First-principles data

Q: What does HSE06+SOC give for BaTe3 (P-421m)?
A: The undoped Seebeck coefficient (a, 900 K) is -226 μV/K and the undoped Seebeck coefficient (c, 900 K) is -396 μV/K.